Simulation summary

WPd3In2 (P4/mmm)
functional: r2SCAN meta-GGA
remark: without LO-TO splitting
maximum zone-center phonon frequency (no LO-TO splitting): 176 1/cm

tetragonal CoRuZrSc (#99), +1.2% biaxial strain in the (100) plane
functional: DFT (PBEsol)
remark: without LO-TO splitting
maximum zone-center phonon frequency (no LO-TO splitting): 297 1/cm

Al3Au4Sn (Im-3m)
functional: PET-OMat-S (machine-learned potential)
remark: without LO-TO splitting
maximum zone-center phonon frequency (no LO-TO splitting): 174 1/cm

tetragonal BiHgBaH (#129)
functional: PET-MAD-S 1.6 (machine-learned potential)
remark: without LO-TO splitting
maximum zone-center phonon frequency (no LO-TO splitting): 619 1/cm